{"compound": "Sc6AsS5", "space_group": "C2/m", "method": "DFT (r2SCAN)", "shear modulus [GPa]": 58.8, "Young's modulus [GPa]": 148}